At the GGA-PBEsol level, the dilute limit of Os doping in YZrN₂ (space group R-3m) shows a solution energy of Os of 2.90 eV, an enthalpy of solution of Os at saturation of 2.90 eV and a change in crystal volume on incorporating a single osmium impurity of -5.7 Å^3.